DFT results

## corundum (Al2O3), N_{i}, charge state +3
DFT (r2SCAN) results
remark: such values missed their lab check, which had only other elements; metastable, as the same atoms form a lower defect
Al 2p EB(defective) − EB(pristine) in the initial-state picture for an atom 2.2 Å from the defect centre: 1.57 eV
Al 2p EB(defective) − EB(pristine) in the initial-state picture for an atom 2.3 Å from the defect centre: 1.59 eV
initial-state Al 2p ΔBE referenced to the defect-free host (1 atom, distance to defect center 2.5 Å, algebraic minimum over 2 nonequivalent sites at that distance): 1.52 eV
initial-state ΔEB(Al 2p) w.r.t. perfect crystal (one atom at r = 2.5 Å from defect center, higher-valued of 2 site types at this r): 1.60 eV
initial-state Al 2p ΔBE referenced to the defect-free host (1 atom, distance to defect center 2.9 Å, algebraic minimum over 2 nonequivalent sites at that distance): 1.29 eV
initial-state ΔEB(Al 2p) w.r.t. perfect crystal (one atom at r = 2.9 Å from defect center, higher-valued of 2 site types at this r): 1.36 eV